{"formula": "(22-41) twin GB in MoP (WC prototype)", "xc": "LAK + Landauer transport", "remark": "the same calculation in r2SCAN missed its lab check on pure metals' clean boundaries", "specific resistance [fΩ m²]": 3.86, "mean electron reflection probability [%]": 69.8, "Landauer conductance per area [×10¹⁵ S/m²]": 0.1809}